When a Sn atom (in C6H18N3Sn; bonded to 3 N, and to Ru of the surface) of reacted Sn(NMe2)4 (split into C6H18N3Sn (on Al and Ru) and C2H6N (on Al and Ru)) on bare RuAl(110) (coverage 1.00 per nm²) is calculated with RPBE ΔSCF on r2SCAN+rVV10 geometries (remark: not checked against measurements; other products may be lower), the core-level Sn 3d5/2 binding-energy shift (relative to Sn bonded to 4 N in gaseous Sn(NMe2)4, after adding the adsorbate-free surface's work function) is -1.48 eV. When a Sn atom (bonded to 4 O) of gaseous bis(acetylacetonato)tin (Sn(acac)2) (molecule in isolation) is calculated with HSE06 ΔSCF on r2SCAN+rVV10 geometries, the core-level Sn 3d5/2 binding-energy shift (relative to Sn bonded to 4 C in gaseous SnMe4) is 0.74 eV.